Simulation summary

According to r2SCAN+SOC, a neutral molybdenum-site vacancy (site 2 of 2) in monoclinic TaWMo2N4 (tantalum tungsten molybdenum nitride) in C2, #5 (24-atom cell, chemical potentials of the pure elements) (remark: doubtful: it includes the strain energy of another functional's geometry) has a defect formation enthalpy ΔHf of -1.55 eV.
According to r²SCAN, a neutral antimony-site vacancy (site 1 of 4) in monoclinic Al3PSb2 in Pm, #6 (48-atom cell, chemical potentials of the pure elements) (remark: doubtful) has a defect formation enthalpy ΔHf of 3.29 eV.
At the LDA level, a neutral tin-on-gallium antisite in hexagonal Fe-Ga-Sn compound Fe3GaSn2 in P6/mmm, #191 (36-atom cell, chemical potentials of the pure elements) (remark: doubtful: it includes the strain energy of another functional's geometry) shows a defect formation enthalpy ΔHf of -0.21 eV.
At the r²SCAN level, a neutral chlorine-site vacancy in orthorhombic KLiCu2Cl4 (potassium lithium copper chloride) in I222, #23 (32-atom cell, chemical potentials of the pure elements) shows a defect formation enthalpy ΔHf of 4.24 eV.
According to optB88-vdW, a neutral magnesium-on-tin antisite in tetragonal Mg-Zn-Sn compound Mg3Zn2Sn in P4/mmm, #123 (54-atom cell, chemical potentials of the pure elements) (remark: doubtful: it includes the strain energy of another functional's geometry) has a defect formation enthalpy ΔHf of 0.14 eV.
According to HSE06, a neutral oxygen-site vacancy (site 5 of 5) in orthorhombic Sr3CaFe4O12 (strontium calcium iron oxide) in Amm2, #38 (40-atom cell, chemical potentials of the pure elements) (remark: doubtful: it includes the strain energy of another functional's geometry) has a defect formation enthalpy ΔHf of -0.06 eV.
According to r2SCAN+D3(BJ), a neutral silicon-site vacancy (5-fold site) in tetragonal CaCu4Si3 (calcium copper silicide) in P4/mmm, #123 (32-atom cell, chemical potentials of the pure elements) has a defect formation enthalpy ΔHf of 2.12 eV.
At the rev-vdW-DF2 level, a neutral gold-site vacancy (next to 3 Au) in orthorhombic Sr-Au-Ga compound Sr2Au3Ga in Pmm2, #25 (24-atom cell, chemical potentials of the pure elements) (remark: doubtful: it includes the strain energy of another functional's geometry) shows a defect formation enthalpy ΔHf of 1.12 eV.
At the r2SCAN+rVV10 level, the neutral sulfur self-interstitial in monoclinic Zn5Hg3SSe7 in Pm, #6 (32-atom cell, chemical potentials of the pure elements) shows a defect formation enthalpy ΔHf of 1.42 eV.
At the HSE06 level, a neutral Ge vacancy (4-fold site) in Sr2Ni4AlGe3 in P-4m2 (30-atom cell, from the pure elements) (remark: doubtful: it includes the strain energy of another functional's geometry) shows a defect formation enthalpy ΔHf of 2.53 eV.
At the r²SCAN level, a neutral germanium-on-tin antisite (site 3 of 5) in monoclinic Si6GeSn5 in Cm, #8 (36-atom cell, chemical potentials of the pure elements) shows a defect formation enthalpy ΔHf of -0.21 eV.
At the optB88-vdW level, a neutral niobium-on-gallium antisite in tetragonal Nb-Co-Ga-Bi compound Nb2Co2GaBi in I-42d, #122 (24-atom cell, chemical potentials of the pure elements) (remark: doubtful: it includes the strain energy of another functional's geometry) shows a defect formation enthalpy ΔHf of 2.98 eV.
At the PET-OMat-S (machine-learned potential) level, a neutral tin-site vacancy in tetragonal Mn-Co-Sn compound MnCo2Sn in P4/mmm, #123 (32-atom cell, chemical potentials of the pure elements) shows a defect formation enthalpy ΔHf of 2.78 eV.
According to optB86b-vdW, a neutral tin-on-tellurium antisite in tetragonal In2SnTe (indium tin telluride) in I-42d, #122 (32-atom cell, chemical potentials of the pure elements) (remark: doubtful: it includes the strain energy of another functional's geometry) has a defect formation enthalpy ΔHf of 0.97 eV.
According to AM05, a neutral Ga-on-In antisite (site 2 of 2) in Sc3In3Ga2N8 in C2/m (48-atom cell, from the pure elements) (remark: doubtful: it includes the strain energy of another functional's geometry) has a defect formation enthalpy ΔHf of -0.54 eV.
At the r²SCAN level, a neutral silver-site vacancy (site 4 of 5) in tetragonal Ag-Cu-In compound Ag12CuIn3 in P4/mmm, #123 (32-atom cell, chemical potentials of the pure elements) shows a defect formation enthalpy ΔHf of 0.65 eV.
According to HSE06, a neutral Nb-on-Ga antisite in Nb2GaC in R-3m (28-atom cell, from the pure elements) (remark: doubtful: it includes the strain energy of another functional's geometry) has a defect formation enthalpy ΔHf of -0.15 eV.
At the SevenNet-0 (machine-learned potential) level, a neutral yttrium-on-copper antisite in orthorhombic Y-Ni-Cu compound YNiCu in Pmma, #51 (24-atom cell, chemical potentials of the pure elements) (remark: doubtful: it relaxed to a cell whose proportions differ from the given one's by over 8%) shows a defect formation enthalpy ΔHf of 1.10 eV.
According to LDA, a neutral Se-on-Te antisite (site 3 of 5) in Sb4SeTe5 in Cm (30-atom cell, from the pure elements) (remark: doubtful: it includes the strain energy of another functional's geometry) has a defect formation enthalpy ΔHf of -0.15 eV.
According to GGA-PBEsol, a neutral F vacancy (site 3 of 3) in SrCuNiF6 in C2 (27-atom cell, from the pure elements) has a defect formation enthalpy ΔHf of 3.48 eV.
According to vdW-DF, a neutral calcium-on-strontium antisite in orthorhombic Sr2CaGa2Ge2 (strontium calcium gallium germanide) in Immm, #71 (35-atom cell, chemical potentials of the pure elements) (remark: doubtful: it includes the strain energy of another functional's geometry) has a defect formation enthalpy ΔHf of -0.06 eV.
According to LDA, a neutral In vacancy (site 2 of 3) in ScIn3S6 in P21/m (40-atom cell, from the pure elements) (remark: doubtful: it includes the strain energy of another functional's geometry) has a defect formation enthalpy ΔHf of 3.04 eV.
At the SOGGA level, a neutral scandium-on-zinc antisite in tetragonal Sc-Pd-Zn compound Sc5Pd4Zn in P4/mmm, #123 (40-atom cell, chemical potentials of the pure elements) (remark: doubtful: it includes the strain energy of another functional's geometry) shows a defect formation enthalpy ΔHf of 1.46 eV.
At the HSE06 level, neutral lithium at an interstitial site in tetragonal GaIn2P2As in I-4m2, #119 (30-atom cell, chemical potentials of the pure elements) (remark: doubtful: it includes the strain energy of another functional's geometry) shows a defect formation enthalpy ΔHf of 0.42 eV.